Simulation summary

Formula & Symmetry & Functional & Mean electron mass [electron masses] \\
\hline
triclinic magnesium pyrovanadate & - & r2SCAN meta-GGA & 12.00 \\
C$_{12}$H$_{10}$O$_2$ & P-1, No. 2 & r²SCAN+rVV10 & 3.10 \\
CsAgPb$_2$Cl$_6$ & P1, No. 1 & r²SCAN+rVV10 & 0.75 \\
CdZn$_7$Se$_8$ & F-43m, No. 216 & r2SCAN meta-GGA & 0.13 \\
Rb$_2$PdBi$_2$ & Cmcm, No. 63 & r²SCAN+rVV10 & 0.18 \\
CaNiF$_6$ & R-3, No. 148 & r²SCAN+U & 9.60 \\
rubidium germanium bromide & R3m, No. 160 & r²SCAN+rVV10 & 0.29 \\
Rb2NiMnCl6 & R-3m & r²SCAN+U+rVV10 & 2.00 \\
La$_2$YRhO$_6$ & P2$_1$/c, No. 14 & r2SCAN meta-GGA & 1.20 \\
Cs$_2$Pu(PO$_4$)$_2$ & P-3m1, No. 164 & r2SCAN meta-GGA & 24.00 \\
Rb$_2$TlNiF$_6$ & R-3, No. 148 & r²SCAN+U & 1.10 \\
K2O2 & Immm & r2SCAN meta-GGA & 0.81 \\